Simulation summary

CaO₂Sr [I4₁/amd], uniaxial [110] strain of -1.5%
functional: DFT-PBEsol
E_strain: 1.736 meV atom⁻¹
uniaxial stress (tension positive): -2.448 GPa

InIr₂Y₂ [Immm], -3% (100) biaxial strain
functional: DFT-r2SCAN
d_max from Ir to its first coordination shell: 3.178 Å
ε⊥ (normal to the (100) plane): 3.066 %

CaSnBr4 [C2/m]
functional: DFT (LDA)
average volume per atom: 30.7 A^3/atom

BaLa₃N₃O₃Sr₂ [Cm]
functional: DFT-PBEsol
remark: doubtful: it relaxed to a cell whose proportions differ from the given one's by over 8%
average volume per atom: 18.3 A^3/atom